First-principles data

When selenium-site chlorine (Cl_Se) in LiCu2TaSe4 [P-42m] (substitution level 1/16) is calculated with GGA-PBEsol, the substitutional energy is 0.91 eV.

We ran HSE12 on Sc2Mn2FeCo3C2 [Fmmm] and found that its total magnetic moment per atom is 1.31 μ_B/atom.

When Hf4C2SbAs(11-20) [P-6m2] (6.7 Å slab) is calculated with GGA-PBEsol, the γ_surf is 2.17 J/m2.

When Pt3Ni2Al [Cmmm] is calculated with EAM (force field) (remark: without LO-TO splitting), the top zone-centre optical mode is 291 1/cm.

We ran GGA-PBEsol on Y5AsSb4(110) [I4/mmm] (12.1 Å slab) and found that its γ_surf is 0.63 J/m2.

We ran r²SCAN on Pb4Sn4Se2Te3S3 [C2/m] and found that its mean atomic volume is 29.3 A^3/atom.

We ran MACE-MPA-0 (machine-learned potential) on HfZn8 [I4/mmm] and found that its mean atomic volume is 15.5 A^3/atom.

When Cr2Co(110) [I4/mmm] (8.5 Å slab) is calculated with optB88-vdW (remark: doubtful: it includes the strain energy of another functional's geometry), the γ_surf is 3.53 J/m2.

We ran HISS on a sheet of HfZrS2Se2 [P21/m] (4 layers) and found that its IP is 6.80 eV.

We ran DFT-LDA on a sheet of CaPb2Br6 [C2/m] (1 layer) and found that its cleavage energy Ecl is 0.18 J/m2.

We ran PET-OMat-S (machine-learned potential) on Ga4Al3P7 [I-4m2] and found that its C44 is 61.86 GPa, its VRH Poisson's ratio is 0.241 and its calculated Vickers hardness (empirical relation) is 7.350 GPa.

We ran r2SCAN+D3(BJ) on sulfur-site arsenic (As_S) (site 6 of 7) in W2V2S7Se [P3m1] (substitution level 1/21) (remark: doubtful: it includes the strain energy of another functional's geometry) and found that its substitutional energy is 2.15 eV.

We ran SevenNet-0 (machine-learned potential) on CsPdC2N2Br [I4/mmm] and found that its highest zone-center phonon frequency of the computed cell is 2245 1/cm.

We ran GGA-PBEsol on Co4Pt5Ni [P4/mmm] and found that its isotropic aggregate VS is 2.765 km/s and its Debye temperature from elastic wave velocities is 391.1 K.

When RbKSe5(010) [Cm] (12.6 Å slab) is calculated with r2SCAN+D3(BJ), the electron affinity χ is 3.44 eV.

We ran GGA-PBEsol on niobium-site tungsten (W_Nb) in Ta2NbCN2 [P3m1] (substitution level 1/4) and found that its near-Fermi-level density of states (DOS, window half-width ≈ 0.4 eV) is 0.366 states/eV per atom.

When the neutral silver vacancy (V_Ag) (site 3 of 3) in Ag6TaNbS8 [P-4m2] (32-atom supercell, referenced to the pure elements) is calculated with HSE (remark: doubtful: it includes the strain energy of another functional's geometry), the defect formation enthalpy ΔHf is 1.61 eV.

When Pd8Al(001) [I4/mmm] (3.9 Å slab) is calculated with r²SCAN, the near-Fermi-level density of states (DOS, window half-width ≈ 0.2 eV) is 1.239 states/eV per atom.

We ran PET-OMat-S (machine-learned potential) on CdZn4S2Te3 [Cm] and found that its Hill shear modulus is 23.20 GPa, its VRH-averaged elastic modulus E is 59.86 GPa, its VRH Poisson's ratio is 0.290, its isotropic aggregate VP is 3.920 km/s, its isotropic aggregate VS is 2.131 km/s and its Debye temperature from elastic wave velocities is 236.9 K.

We ran HSE on ScTiCu4Al2(110) [I41/amd] (10.7 Å slab) and found that its computed energy band gap is 0.00 eV.

We ran r²SCAN on the neutral barium vacancy (V_Ba) in Ba2MgPtO6 [Fm-3m] (supercell size: 30 atoms) and found that its average displacement of first-nearest-neighbor atoms away from the defect site is 0.039 Å and its max. displacement of host atoms is 0.094 Å.

When HfNi2Si2 [I4/mmm] is calculated with r²SCAN, the near-Fermi-level density of states (DOS, window half-width ≈ 0.4 eV) is 0.529 states/eV per atom.

We ran rVV10 on a two-dimensional crystal of InSbTe3 [Pnma] (1L) and found that its IP is 4.98 eV.

We ran DFT-LDA on the (100) surface of In2GaAlTe4 [I-42m] (16.6 Å film) (remark: doubtful: the cells may differ in a second way, such as a distortion that only some of them made, so their differences needn't come from the stated change) and found that its IP is 5.31 eV.

When a neutral Al-on-Cu antisite (next to 4 Al, 1 Cu and 3 Ni) in Ni3Cu3Al2 [R3m] (32-atom cell, from the pure elements) is calculated with AM05 (remark: doubtful: it includes the strain energy of another functional's geometry), the defect formation enthalpy ΔHf is -0.27 eV.

When NaLi2Sc6Nb3N12 [Fmm2] is calculated with r²SCAN, the alloy formation enthalpy from the Fmm2 parent compounds LiSc2NbN4 and NaSc2NbN4 is -0.067 meV per atom.

We ran r²SCAN on Ag3Sn [P4/mmm] and found that its a-axis length is 8.454 Å and its unit-cell edge length c is 8.449 Å.

When Nb3Co [Pm-3n] is calculated with WC, the mean atomic volume is 15.8 A^3/atom.

We ran SOGGA on Zr2Ni2Sn(100) [P42/mnm] (3.5 Å slab) (remark: doubtful: it includes the strain energy of another functional's geometry) and found that its γ_surf is 2.16 J/m2.

We ran r²SCAN on weberite-type Ag2Te2O7 and found that its mean atomic volume is 12.8 A^3/atom.

We ran r2SCAN+rVV10 on platinum-site nickel (Ni_Pt) in PtAg3 [P-6m2] (substitution level 1/9) (remark: doubtful: it includes the strain energy of another functional's geometry) and found that its substitutional energy is 0.83 eV.

When Zr4NiGe [I422] is calculated with r²SCAN, the near-Fermi-level density of states (DOS, window half-width ≈ 0.4 eV) is 1.055 states/eV per atom.